Calculated properties

With RPBE, we obtain for A15 IrMo₃ (remark: not checked against measurements; the lattice has imaginary phonons at 295 K in one or more functionals) a ballistic-limit conductance per cross-sectional area, current crossing the (001) plane of 0.788 ×10¹⁵ S/m², a ballistic-limit conductance per cross-sectional area, current crossing the (110) plane of 0.867 ×10¹⁵ S/m², a ballistic-limit conductance per cross-sectional area, current crossing the (111) plane of 0.920 ×10¹⁵ S/m² and a ballistic conductance per area, mean over all planes of 0.868 ×10¹⁵ S/m². Calculations on an uncharged 180° domain wall in an NbOI2-type monolayer of NbOBr2 (at +4% strain along the metal-oxygen chain axis with the other axis held, started within a pair of chains, two walls per 4 cells) with DFT (LDA) (remark: not checked against measurements; the wall may be at a saddle, and functionals differ widely) yield a domain wall energy (negative if stripe domains are favored) of 1.77 meV/Å, a wall width (from the steepest gradient between rows) of 3.0 Å and a ratio of the peak polar displacement between domain walls to that of the monodomain layer of 1. Calculations on lanthanum and vanadium co-doped tetragonal-phase ZrO₂ (P42/nmc), at 6.25% and 6.25% of cation sites, respectively (σ = 0, single SQS configuration, Zr₂₈La₂V₂O₆₄) with DFT (LDA) (remark: the same calculation in r2SCAN+rVV10 missed its lab check) yield a mean strain-clamped static permittivity, electronic plus ionic of 35.7, a minimum principal value of the static relative permittivity tensor at fixed strain of 28.9, an intermediate principal static dielectric constant (strain-clamped) of 32.1 and a maximum principal value of the clamped static dielectric tensor (constant strain) of 46.0. Calculations on the ilmenite phase of LaInO₃ (sp. gr. R3̄, zero applied stress) with r²SCAN+rVV10 (remark: not checked against measurements; the ilmenite-type cell's phonons weren't tested) yield an average La bond length of 2.414 Å, an effective CN of La atoms of 5.6, an average In bond length of 2.200 Å and an effective CN of In atoms of 5.9.